First-principles data

When Cu2AgInTiSe4 [#111] is calculated with AK13, the computed band gap is 1.65 eV.
We ran LDA on ZrMnPt2 [#47] (remark: not the ground state) and found that its magnetization M is 0.00 μ_B/atom.
We ran r2SCAN on Ag2CoGeSe4 [#31] (parallel spins) and found that its magnetization M is 0.38 μ_B/atom.
We ran EAM (force field) on Cu3Co4Ni5 [#25] and found that its mean atomic volume is 11.2 Å^3/atom.
When LaBiO3 [P-3m1] is calculated with r2SCAN, the ρ_calc is 8.283 g/cm^3, the average nearest-neighbor distance is 2.398 Å, the cell length a is 3.905 Å, the c is 12.02 Å and the average La-site bond length (4 nearest neighbors) is 2.379 Å.
When WPtS2Se2 [#6] is calculated with r2SCAN+D3(BJ) (remark: doubtful: it includes the strain energy of another functional's geometry), the ΔH_f is -0.34 eV/atom.
When SnGeSSe3 [#11] (+1.5% (100) biaxial strain) is calculated with B1WC, the computed band gap is 1.05 eV.
We ran optB88-vdW on Na3CaYSe4 [#215] and found that its mean atomic volume is 30.8 Å^3/atom.
When Au7Cu [#139] is calculated with SevenNet-l3i5 (machine-learned potential), the C44 is 14.68 GPa, the polycrystalline Poisson's ratio ν (Hill average) is 0.448, the longitudinal sound velocity v_l (polycrystalline) is 3.018 km/s, the transverse wave speed c_T in a polycrystalline solid is 0.924 km/s and the Debye temperature (elastic) is 121.0 K.
When Hg3Bi2S2Cl8 [#12] is calculated with rev-vdW-DF2, the effective mass of electrons is 1.53 mₑ.
We ran PBEsol on Sc2SbPO6 [#160] and found that its wavenumber of the lowest-lying optical phonon at the Brillouin zone centre (negative if imaginary) is 78.75 1/cm, its mean high-frequency relative permittivity is 4.289, its orientationally averaged refractive index in the long-wavelength limit is 2.071 and its birefringence n_∥ − n_⊥ relative to the optic axis is -0.119.
When HfTa3C3Si [R3m] is calculated with PBEsol, the mean atomic volume is 12.7 Å^3/atom.